AlB2-type LuB2 | LDA | density of states within about 0.2 eV of the Fermi level: 0.288 states/eV per atom | mean Fermi velocity: 6.880 10⁵ m/s
cubic LaIn3 [Pm-3m, #221] | PBEsol | density of states within about 0.2 eV of the Fermi level: 0.527 states/eV per atom | Drude plasma energy (mean over directions): 5.823 eV | resistivity times mean free path, ρλ (mean over directions): 11.75 10⁻¹⁶ Ω m²
B2 NiAl [Pm-3m] | r²SCAN | density of states within about 0.2 eV of the Fermi level: 0.401 states/eV per atom | mean Fermi velocity: 7.414 10⁵ m/s
AgCuGa [P3m1] | WC | density of states within about 0.2 eV of the Fermi level: 0.303 states/eV per atom | mean Fermi velocity: 9.788 10⁵ m/s
hexagonal NbVN2 [P-6m2, #187] | LDA | density of states within about 0.2 eV of the Fermi level: 0.315 states/eV per atom | mean Fermi velocity: 3.243 10⁵ m/s
Hf2Ge [I4/mcm], -2.4% biaxial strain in the (001) plane | BLYP (remark: doubtful: the k-mesh, or the interpolation on it, may be too coarse) | density of states within about 0.2 eV of the Fermi level: 0.502 states/eV per atom
trigonal WSiC2 [P3m1, #156] | PBEsol | density of states within about 0.2 eV of the Fermi level: 0.267 states/eV per atom | mean Fermi velocity: 4.639 10⁵ m/s | shear modulus (Hill average): 111.2 GPa | Young's modulus (Hill average): 288.1 GPa | elastic constant C11: 413.3 GPa | elastic constant C12: 137.1 GPa
tetragonal Pd2GeSi [P4/mmm, #123] | LDA | density of states within about 0.2 eV of the Fermi level: 0.481 states/eV per atom | mean Fermi velocity: 6.631 10⁵ m/s
orthorhombic ScGa2InN4 [Cmmm, #65] | r²SCAN+rVV10 | density of states within about 0.2 eV of the Fermi level: 0.068 states/eV per atom
L12 Ag3Mg [Pm-3m] | RPBE (remark: doubtful) | density of states within about 0.2 eV of the Fermi level: 0.284 states/eV per atom
tetragonal Ti2VCN2 [I4/mmm, #139] | PBEsol | density of states within about 0.2 eV of the Fermi level: 0.398 states/eV per atom | shear modulus (Hill average): 203.2 GPa | Young's modulus (Hill average): 498.1 GPa | elastic constant C11: 598.9 GPa | elastic constant C12: 229.2 GPa | elastic constant C13: 124.7 GPa
TaZr2C2N [P3m1], on the lattice of HfZr2C2N | r²SCAN | density of states within about 0.2 eV of the Fermi level: 0.282 states/eV per atom | Drude plasma energy (mean over directions): 4.605 eV | Drude plasma energy (in the basal plane): 4.981 eV | Drude plasma energy (along c): 3.743 eV | resistivity times mean free path, ρλ (mean over directions): 14.12 10⁻¹⁶ Ω m² | resistivity times mean free path, ρλ (in the basal plane): 12.25 10⁻¹⁶ Ω m²